monoclinic SnGe₂SiO₈ [Pm]; rVV10 (remark: doubtful: it includes the strain energy of another functional's geometry); energy of mixing from Ge3SiO8 and Sn3SiO8 in the P2/m structure: 22.97 meV/atom